Computed values

With a mean-field microkinetic model on optB88-vdW//rev-vdW-DF2 (worse than guessing on published processes), we obtain for thermal ALD of Ir on Ir(211) from Ir(EtCp)(chd), then O3 (doses: 10 Pa for 2 s then 100 Pa for 10 s, with 5 s purges, chd: 1,3-cyclohexadiene) (remark: this model missed its lab check; every site acts as a step edge in the model; the precursor already loosens a ligand as it lands; the model has no sink for the precursor's carbon, so any that stays limits growth; crowding rests on a rough rule; saturation is unsure, as dense layers rebuild the surface; no growth of Ir, with solid IrO2 favoured; that may be false, as this functional puts deposition too far uphill; not yet steady) a net growth per cycle of iridium at a deposition temperature of 300 °C of 0.088 atoms/nm².